compound; space group; system; method; remark; lattice thermal conductivity reduction at 300 K [%]; increase in thermal resistivity at 300 K [m K/kW]
BN; F-43m; As_N, neutral point defects, number density 1·10²⁰ cm⁻³; HSE06 (partly with r²SCAN force constants) + T-matrix and Boltzmann transport; the same calculation in r2SCAN missed its lab check; 60; 1.7